stannite CuZn2InS4 by vdW-DF-cx => magnetization M 0.00 μB/atom
tetragonal Co1 In8 Tm2 (P4/mmm, #123) by GGA-PBEsol (remark: 4f moments left out) => magnetization M 0.00 μB/atom
rhombohedral Al2 Co1 Fe4 (R-3m, #166) by r²SCAN => magnetization M 1.54 μB/atom
tetragonal Al8 La1 Mn4 (I4/mmm, #139) by r²SCAN => magnetization M 0.00 μB/atom
tetragonal Al1 Na1 S4 Zn2 (I-42m, #121) by r²SCAN => magnetization M 0.00 μB/atom
orthorhombic Ge1 Ni1 Ta1 (Pnma, #62) by r2SCAN+rVV10 => magnetization M 0.00 μB/atom
orthorhombic S4 Y2 Zn1 (Pnma, #62) by r²SCAN => magnetization M 0.00 μB/atom
monoclinic Cl3 Cs1 Zn1 (C2/m, #12) by r2SCAN+rVV10 => magnetization M 0.00 μB/atom
Mn3Fe3Ga2 (Pmmm) by r²SCAN => magnetization M 0.00 μB/atom
ScNi3Zn9 (C2/m) by r²SCAN => magnetization M 0.00 μB/atom
monoclinic Na5 Pb1 (C2/m, #12) by r²SCAN => magnetization M 0.00 μB/atom
triclinic As2 Cu1 Mg4 O10 (P-1, #2) by r2SCAN+U => magnetization M 0.00 μB/atom
TiOBr (Pmmn) by rev-vdW-DF2 => magnetization M 0.00 μB/atom
monoclinic Ba1 Rh2 Si2 (P2_1/c, #14) by r²SCAN => magnetization M 0.00 μB/atom
orthorhombic Ga1 N1 O1 Zn1 (Pmc2_1, #26) by r²SCAN => magnetization M 0.00 μB/atom
Sr2PdO3 (Immm) by HSE => magnetization M 0.00 μB/atom